r²SCAN gives Mg4Ir2Au (space group I4/mmm) a volume-normalized absorption cross section of a small nanosphere in water (400–700 nm) of 18 μm²/μm³ and a volume-normalized absorption cross section of a small nanosphere in water (700–1350 nm) of 5.8 μm²/μm³.